Calculated properties

amorphous InGaZnO4 with a low mass density of 5.24 g cm⁻³, Ga atom (bonded to 4 O at 1.83 to 1.89 Å), melt-quench model no. 8, without defects / r²SCAN (remark: such values missed their lab check; a learned potential made the glass) / ⁷¹Ga quadrupolar coupling constant C_Q: 15.6 MHz / electric-field-gradient (EFG) asymmetry η: 0.69
Ga2O3 (amorphous), Ga atom (bonded to 5 O; 3.25 Å from the defect) at an O vacancy (charge 0; the missing O was bonded to 3 Ga; nearest metals Ga at 1.5 Å, Ga at 1.7 Å, Ga at 2.2 Å, Ga at 3.3 Å and Ga at 3.5 Å) / r²SCAN (remark: such values missed their lab check; a learned potential made the glass) / ⁷¹Ga quadrupolar coupling constant C_Q: -15.3 MHz / electric-field-gradient (EFG) asymmetry η: 0.60